Compound; Space group; Case; Functional; Remark; Defect formation energy [eV]
trigonal YAgAl; P31m; V_Y⁰, 54-atom cell, μi = μi(pure element); PET-OMat-S (machine-learned potential); -; 2.65
rhombohedral Y₃AlO₆; R3̄; Yᵢ⁰, 40-atom cell, μi = μi(pure element); PET-OMat-S (machine-learned potential); -; 4.85
MoNi3; Pm-3n; neutral Mo-on-Ni antisite, 32-atom cell, Ni-rich; HSE06; doubtful: it includes the strain energy of another functional's geometry; 0.90
SrIn8; I4/mmm; neutral Sr-on-In antisite (next to 11 In and 1 Sr), 27-atom cell, In-rich; r2SCAN; -; 0.32
trigonal ordered Mg₀.₅Cd₀.₂₅Zn₀.₂₅S; P3m1; V_S⁰ (site 4 of 8), 48-atom cell, μi = μi(pure element); HSE06; doubtful: it includes the strain energy of another functional's geometry; 3.52
rhombohedral LaRhCuZn; R3m; V_Cu⁰, 32-atom cell, μi = μi(pure element); HSE06; doubtful: it includes the strain energy of another functional's geometry; 0.45
tetragonal SrZn₃Ga; I4mm; V_Zn⁰ (4-fold site), 25-atom cell, μi = μi(pure element); PBEsol; -; 0.94
HfGe3O8; C2/m; neutral H interstitial, 36-atom cell, from the pure elements; r2SCAN; -; 1.69
orthorhombic MnFe₆CoB₄; Cmm2; V_Fe⁰ (next to 4 B, 10 Fe and 1 Mn), 36-atom cell, μi = μi(pure element); PET-OMat-S (machine-learned potential); -; 1.95
triclinic Y₈GaAl₂; P1̄; Gaᵢ⁰, 33-atom cell, μi = μi(pure element); PBEsol; -; -0.55
monoclinic ordered ZnGe₀.₅Si₀.₅N₂; Pm; N_Zn⁰ (4-fold site), 32-atom cell, μi = μi(pure element); HSE06; -; 5.22
monoclinic ordered Mg₀.₄Cd₀.₆Se₀.₄Te₀.₆; Cm; V_Mg⁰ (next to 3 Se and 1 Te), 30-atom cell, μi = μi(pure element); PBEsol; -; 4.08
CrMnSb2O8; Cmmm; neutral Cr-on-Sb antisite, 24-atom cell, from the pure elements; PBEsol; not the ground state; -1.64
trigonal Pd₃Au₄AgSn₈; P3̄m1; Ag_Au⁰ (next to 1 Ag, 1 Pd and 6 Sn), 48-atom cell, μi = μi(pure element); SOGGA; doubtful: it includes the strain energy of another functional's geometry; 0.47
tetragonal MnCu₄ZnAl₂; P4/mmm; Al_Mn⁰, 32-atom cell, μi = μi(pure element); PBEsol; -; -0.31
CaZn2Sn2; P4/nmm; neutral Zn vacancy (5-fold site), 30-atom cell, from the pure elements; vdW-DF2; doubtful: it includes the strain energy of another functional's geometry; -1.07
tetragonal ordered Mg₀.₄Zn₀.₆S; I4̄m2; Oᵢ⁰, 50-atom cell, μi = μi(pure element); r2SCAN; -; -0.60
trigonal Cd₂Hg₃ZnSe₆; P3m1; Se_Hg⁰ (site 3 of 3), 36-atom cell, μi = μi(pure element); PBEsol; -; 1.58
tetragonal BaCu₂InS₄; I4̄2m; In_Ba⁰, 32-atom cell, μi = μi(pure element); HSE06; doubtful: it includes the strain energy of another functional's geometry; 4.20
monoclinic Ca₃Ir₂B; C2/c; V_Ca⁰ (3-fold site), 24-atom cell, μi = μi(pure element); HSE06; doubtful: it includes the strain energy of another functional's geometry; 2.06
tetragonal ScCoIn₅; P4/mmm; V_In⁰ (11-fold site), 28-atom cell, μi = μi(pure element); r2SCAN+rVV10; -; 1.08
monoclinic TaTi₅O₁₂; C2/m; V_Ti⁰ (site 1 of 3), 36-atom cell, μi = μi(pure element); HSE06; doubtful: it includes the strain energy of another functional's geometry; 10.98
hexagonal Mg₂IrAl₃; P6₃/mmc; Ir_Al⁰, 36-atom cell, μi = μi(pure element); LAK; doubtful: it includes the strain energy of another functional's geometry; -1.01
portlandite (CaH₂O₂); -; V_O⁰, 45-atom cell, μi = μi(pure element); PBEsol; -; 4.14